Calculations on model 2 of the a-SiO2/a-InGaZnO4 interface with a nearby oxygen vacancy (2.3 Å into the amorphous InGaZnO4 from interface 1, total charge 0, reaction: the O vacancy + H2 → 2 H on its cations) with r2SCAN+rVV10 + transition-state theory with a kT/h prefactor (remark: one path at one site in one model; not checked against measurements) yield a log10 of the ZPE-corrected forward rate constant in s⁻¹ at 125 °C of 3.0, a log10 of the ZPE-corrected forward rate constant in s⁻¹ at 400 °C of 7.3, a zero-point-corrected log10 of the reverse reaction rate in s⁻¹ at 125 °C of -6.8 and a zero-point-corrected log10 of the reverse reaction rate in s⁻¹ at 400 °C of 1.5.

Calculations on a dangling bond on an As atom bonded to one Al, one Ga and one In, near the interface of Al2O3 with As-terminated In0.5Ga0.5As(001) (1.0 Å into the In0.5Ga0.5As from interface 2, the lower As-terminated (001) face of In0.5Ga0.5As against Al2O3, total charge 0, reaction: As-H → bare As + H in a nearby bond) with HSE06 + transition-state theory with a kT/h prefactor (remark: one path at one site in one model; the bonds that change differ from those named; an end point may not be fully relaxed; more than one step, with one saddle converged; not checked against measurements) yield a log10 of the ZPE-corrected forward rate constant in s⁻¹ at 125 °C of -1.9 and a log10 of the ZPE-corrected forward rate constant in s⁻¹ at 400 °C of 4.4.

Calculations on a regular near-interface Si-Si bond in a nitrided-SiO2/Si(001) stack (1.2 Å into the Si from interface 1, total charge 0, reaction: Si-Si + HF → Si-F + H-Si) with r2SCAN+rVV10 + transition-state theory with a kT/h prefactor (remark: one path at one site in one model; not checked against measurements) yield a log10 of the ZPE-corrected forward rate constant in s⁻¹ at 125 °C of -4.0, a log10 of the ZPE-corrected forward rate constant in s⁻¹ at 400 °C of 3.1, a zero-point-corrected log10 of the reverse reaction rate in s⁻¹ at 125 °C of -8.3 and a zero-point-corrected log10 of the reverse reaction rate in s⁻¹ at 400 °C of 0.6.

With r2SCAN + transition-state theory with a kT/h prefactor, we obtain for a Si dangling bond (backed by two Si and one Ge) near the interface of SiO2 on Si0.5Ge0.5(001) strained to Si (0.8 Å into the Si0.5Ge0.5 from interface 2, total charge 0, reaction: Si• + H2 → Si-H + H) (remark: one path at one site in one model; the released atom ends up bonded, not free; the same calculation in HSE06 missed its lab check) a log10 of the ZPE-corrected forward rate constant in s⁻¹ at 125 °C of 1.2 and a log10 of the ZPE-corrected forward rate constant in s⁻¹ at 400 °C of 6.2.

With HSE06 + transition-state theory with a kT/h prefactor, we obtain for oxygen vacancy near the a-Al2O3/a-InGa3Zn2O8 interface (6.7 Å into the amorphous InGa3Zn2O8 from interface 2, total charge 0, reaction: the O vacancy + H2 → 2 H on its cations) (remark: one path at one site in one model; not checked against measurements) a log10 of the ZPE-corrected forward rate constant in s⁻¹ at 125 °C of -0.9, a log10 of the ZPE-corrected forward rate constant in s⁻¹ at 400 °C of 5.0, a zero-point-corrected log10 of the reverse reaction rate in s⁻¹ at 125 °C of 2.9 and a zero-point-corrected log10 of the reverse reaction rate in s⁻¹ at 400 °C of 7.2.

Calculations on a C dangling bond (backed by three Si) near the interface of nitrided SiO2 on 4H-SiC(11-20) (0.7 Å into the 4H-SiC from interface 2, total charge 0, reaction: C• + H2 → C-H + H) with r2SCAN+rVV10 + transition-state theory with a kT/h prefactor (remark: one path at one site in one model; the same calculation in HSE06 missed its lab check) yield a log10 of the ZPE-corrected forward rate constant in s⁻¹ at 125 °C of 6.3, a log10 of the ZPE-corrected forward rate constant in s⁻¹ at 400 °C of 9.2, a zero-point-corrected log10 of the reverse reaction rate in s⁻¹ at 125 °C of 8.1 and a zero-point-corrected log10 of the reverse reaction rate in s⁻¹ at 400 °C of 10.3.

With HISS + transition-state theory with a kT/h prefactor, we obtain for a Si dangling bond (backed by three O) near the interface of SiO2 on Si0.75Ge0.25(001) strained to Si (3.6 Å into the amorphous SiO2 from interface 2, total charge 0, reaction: Si• + HF → Si-F + H) (remark: one path at one site in one model; the released atom ends up bonded, not free; not checked against measurements) a log10 of the ZPE-corrected forward rate constant in s⁻¹ at 125 °C of -0.1 and a log10 of the ZPE-corrected forward rate constant in s⁻¹ at 400 °C of 5.5.

With HISS + transition-state theory with a kT/h prefactor, we obtain for an N dangling bond (backed by three Ga) near the interface of Si3N4 on the polar faces of GaN (0.9 Å into the GaN from interface 2, the N face, (000-1), of GaN against Si3N4, total charge 0, reaction: N-H + H′2 → N-H′ + HH′) (remark: one path at one site in one model; more than one step, with one saddle converged; not checked against measurements) a log10 of the ZPE-corrected forward rate constant in s⁻¹ at 125 °C of -15.3, a log10 of the ZPE-corrected forward rate constant in s⁻¹ at 400 °C of -3.5, a zero-point-corrected log10 of the reverse reaction rate in s⁻¹ at 125 °C of -6.4 and a zero-point-corrected log10 of the reverse reaction rate in s⁻¹ at 400 °C of 1.7.

With RPBE + transition-state theory with a kT/h prefactor, we obtain for non-defect Ga-O bond near the interface of a-InGaZnO4 covered by a-HfO2 (1.4 Å into the amorphous InGaZnO4 from interface 1, total charge 0, reaction: among the atoms of Ga-O + HF, a step that breaks Ga-O, In-O, In-O, In-O, In-F, In-O, In-O, Zn-O, Zn-O, O-Hf, O-Hf and Hf-O and forms Ga-F, Ga-O, Ga-O, Ga-O, In-O, In-O, In-O, In-O, Zn-O, O-Hf, Hf-O, Hf-O and Hf-H) (remark: one path at one site in one model; a more direct path may be much lower; may include a change elsewhere in the stack; not checked against measurements) a log10 of the ZPE-corrected forward rate constant in s⁻¹ at 125 °C of -4.5, a log10 of the ZPE-corrected forward rate constant in s⁻¹ at 400 °C of 2.8, a zero-point-corrected log10 of the reverse reaction rate in s⁻¹ at 125 °C of 9.1 and a zero-point-corrected log10 of the reverse reaction rate in s⁻¹ at 400 °C of 10.9.

Calculations on an N dangling bond (backed by two Si) near the interface of Si3N4 on the polar faces of Al0.25Ga0.75N (2.4 Å into the amorphous Si3N4 from interface 2, the N face, (000-1), of Al0.25Ga0.75N against Si3N4, total charge 0, reaction: N• + H2 → N-H + H) with RPBE + transition-state theory with a kT/h prefactor (remark: one path at one site in one model; an end point may not be fully relaxed; not checked against measurements) yield a log10 of the ZPE-corrected forward rate constant in s⁻¹ at 125 °C of 3.5 and a log10 of the ZPE-corrected forward rate constant in s⁻¹ at 400 °C of 7.6.

Calculations on a Ge dangling bond back-bonded to three O atoms near the GeO2/Ge(111) interface (5.9 Å into the amorphous GeO2 from interface 2, total charge 0, reaction: Ge• + H2 → Ge-H + H) with RPBE + transition-state theory with a kT/h prefactor (remark: one path at one site in one model; not checked against measurements) yield a log10 of the ZPE-corrected forward rate constant in s⁻¹ at 125 °C of -4.0 and a log10 of the ZPE-corrected forward rate constant in s⁻¹ at 400 °C of 3.1.

Calculations on an O vacancy near the interface of Al2O3 on Ge(001) (0.4 Å into the amorphous Al2O3 from interface 1, the upper (001) face of Ge against Al2O3, total charge +1, reaction: H in the O vacancy → the vacancy + H on a nearby anion) with r2SCAN + transition-state theory with a kT/h prefactor (remark: one path at one site in one model; an end point may not be fully relaxed; may include a change elsewhere in the stack; not checked against measurements) yield a log10 of the ZPE-corrected forward rate constant in s⁻¹ at 125 °C of -14.5 and a log10 of the ZPE-corrected forward rate constant in s⁻¹ at 400 °C of -3.1.

Calculations on Si DB with Si_2O backbonding near the interface of HfO2/SiO2/Si(001) (0.5 Å into the Si from interface 4, the lower (001) face of Si against SiO2, total charge 0, reaction: Si• + H2 → Si-H + H) with r2SCAN + transition-state theory with a kT/h prefactor (remark: one path at one site in one model; the released atom ends up bonded, not free; the same calculation in HSE06 missed its lab check) yield a log10 of the ZPE-corrected forward rate constant in s⁻¹ at 125 °C of 2.0 and a log10 of the ZPE-corrected forward rate constant in s⁻¹ at 400 °C of 6.7.

Calculations on oxygen vacancy near the a-HfO2/a-InGaZn4O7 interface (6.7 Å into the amorphous InGaZn4O7 from interface 1, total charge 0, reaction: the O vacancy + H2 → 2 H on its cations) with RPBE + transition-state theory with a kT/h prefactor (remark: one path at one site in one model; not checked against measurements) yield a log10 of the ZPE-corrected forward rate constant in s⁻¹ at 125 °C of -5.8, a log10 of the ZPE-corrected forward rate constant in s⁻¹ at 400 °C of 2.1, a zero-point-corrected log10 of the reverse reaction rate in s⁻¹ at 125 °C of 5.6 and a zero-point-corrected log10 of the reverse reaction rate in s⁻¹ at 400 °C of 8.8.

Calculations on a regular Ga-O bond near the interface of Al2O3 on GaN(0001) (0.1 Å into the amorphous Al2O3 from interface 1, the Ga face, (0001), of GaN against Al2O3, total charge 0, reaction: Ga-O + H2 → Ga-H + H-O) with HISS + transition-state theory with a kT/h prefactor (remark: one path at one site in one model; not checked against measurements) yield a log10 of the ZPE-corrected forward rate constant in s⁻¹ at 125 °C of 1.8, a log10 of the ZPE-corrected forward rate constant in s⁻¹ at 400 °C of 6.6, a zero-point-corrected log10 of the reverse reaction rate in s⁻¹ at 125 °C of 8.9 and a zero-point-corrected log10 of the reverse reaction rate in s⁻¹ at 400 °C of 10.8.

Calculations on oxygen vacancy near the a-HfO2/a-SiO2 interface (0.3 Å into the amorphous HfO2 from interface 1, total charge +1, reaction: H in the O vacancy → the vacancy + H on a nearby anion) with HSE06 + transition-state theory with a kT/h prefactor (remark: one path at one site in one model; not checked against measurements) yield a log10 of the ZPE-corrected forward rate constant in s⁻¹ at 125 °C of -12.5 and a log10 of the ZPE-corrected forward rate constant in s⁻¹ at 400 °C of -1.9.